Computed values

According to r2SCAN+rVV10, CrMgKSe3 in P21/m has a closest Mg–Se contact distance of 2.46 angstrom, a closest Cr–Se contact distance of 2.48 angstrom and a closest K–Se contact distance of 3.25 angstrom.
According to r²SCAN, CuSrBaGe3 in Fmmm has a closest Cu–Ge contact distance of 2.36 angstrom, a closest Sr–Ge contact distance of 3.41 angstrom and a closest Ba–Ge contact distance of 3.46 angstrom.
According to r²SCAN, W2AlRbO8 in P-3m1 has a closest W–O contact distance of 1.74 angstrom, a closest Al–O contact distance of 1.89 angstrom and a closest Rb–O contact distance of 3.03 angstrom.
According to r²SCAN, GaNiLa2 in P21/m has a closest Ni–Ga contact distance of 2.57 angstrom and a closest La–Ni contact distance of 2.64 angstrom.
At the r2SCAN+rVV10 level, C13H9NO3 in P-1 shows a closest C–H contact distance of 1.07 angstrom, a first-neighbor distance r(C–C) of 1.20 angstrom, a closest C–O contact distance of 1.20 angstrom and a closest C–N contact distance of 1.37 angstrom.
At the r2SCAN+rVV10 level, PuScRb2S4 in P2/m shows a closest Sc–S contact distance of 2.63 angstrom, a closest Pu–S contact distance of 2.79 angstrom and a closest Rb–S contact distance of 3.24 angstrom.
According to r²SCAN, Zn2Au4CuY in R-3m has a closest Cu–Au contact distance of 2.62 angstrom, a closest Au–Zn contact distance of 2.64 angstrom and a closest Y–Au contact distance of 3.01 angstrom.
At the r²SCAN level, Rh4CoTi5 in P4/mmm shows a closest Ti–Co contact distance of 2.58 angstrom and a closest Ti–Rh contact distance of 2.62 angstrom.